Calculated properties

formula & system & theory & remark & result \\
\hline
Si3Ge (P-4m2) with Zn on 6.25% of the Ge sites (7.5×10²⁰ cm⁻³) & ordered alloy, periodic array of neutral dopants, at the undoped r2SCAN lattice, no spin-orbit coupling & HSE06 on r²SCAN geometries & this method missed its lab check & calculated band gap change of the undoped host at the same hole concentration in a jellium background -0.019 eV; optical effective mass for the same hole doping modelled by a uniform neutralising background instead of dopants 0.371 m₀; unscreened plasma energy of the undoped host at the same hole concentration with a jellium background 2.37 eV \\
2H-MoSe2 (P63/mmc) with P on 1% of the Se sites (3.2×10²⁰ cm⁻³) & bulk layered crystal, periodic array of neutral dopants, at the undoped r2SCAN+rVV10 lattice, no spin-orbit coupling & LAK on r²SCAN+rVV10 geometries & the same calculation in HSE06 missed its lab check & calculated band gap change of the undoped host at the same hole concentration in a jellium background 0.001 eV; optical effective mass for the same hole doping modelled by a uniform neutralising background instead of dopants 0.945 m₀; unscreened plasma energy of the undoped host at the same hole concentration with a jellium background 0.686 eV \\
Cl-substituted 2H-WSe2 (P63/mmc, 2.08% of Se replaced, N_Cl = 6.7×10²⁰ cm⁻³) & periodically doped bulk layered solid, neutral dopants, cell held at the pristine r2SCAN+rVV10 size and shape, no spin-orbit interaction & TASK on r²SCAN+rVV10 geometries & the same calculation in HSE06 missed its lab check & calculated Eg(charged) − Eg(neutral) for the undoped host with as many extra electrons in jellium -0.006 eV \\
sulfur-doped GaAlAs2 (P-4m2) containing 6.8×10²⁰ cm⁻³ of substitutional S_As (3.12% of that sublattice) & ordered alloy, neutral dopants in a periodic supercell, undoped r2SCAN lattice parameters, without SOC & TASK on r²SCAN geometries & the same calculation in HSE06 missed its lab check & calculated Eg(charged) − Eg(neutral) for the undoped host with as many extra electrons in jellium -0.017 eV \\
cubic In2O3 (space group Ia-3) in which Nb replaces 1.56% of the In atoms (4.8×10²⁰ cm⁻³) & neutral dopant in a periodic supercell, site coordinated by 6 O, undoped r2SCAN lattice parameters, site symmetry 2, without SOC & LAK on r²SCAN geometries & the same calculation in HSE06 missed its lab check & calculated Eg(charged) − Eg(neutral) for the undoped host with as many extra electrons in jellium -0.005 eV; blue shift of the absorption edge of the undoped host at the same electron concentration in jellium 1.180 eV; optical effective mass for the same electron doping modelled by a uniform neutralising background instead of dopants 0.392 m₀; unscreened plasma frequency of the undoped host with the same number of electrons in a jellium background 1.83 eV \\
F-43m InAs containing 5.6×10²⁰ cm⁻³ of Hg_In defects (3.12% of In sites) & periodic impurity array (q = 0), undoped r2SCAN+rVV10 latt. params., w/o SOC & LAK on r²SCAN geometries & the same calculation in HSE06 missed its lab check & calculated band gap change of the undoped host at the same hole concentration in a jellium background 0.005 eV; optical bandgap increase of the undoped host with as many holes in a homogeneous neutralizing background 0.357 eV; optical effective mass for the same hole doping modelled by a uniform neutralising background instead of dopants 0.492 m₀; unscreened plasma energy of the undoped host at the same hole concentration with a jellium background 1.25 eV \\